* triclinic LiSiH6I (space group #1): DFT-HSE06 calculated smallest direct band-gap energy E_g,dir 5.88 eV, calculated energy gap including spin-orbit interaction 5.55 eV, calculated E_g^dir (with SOC) 5.74 eV